First-principles data

Calculations on Ir2Co3Ag (space group P3m1, trigonal) with SevenNet-0 (machine-learned potential) yield a ΔH_f of 0.19 eV/atom.
Calculations on CoPTe (space group P2_1/c, monoclinic) with OFR2 (remark: doubtful: it includes the strain energy of another functional's geometry) yield a ΔH_f of -0.38 eV/atom.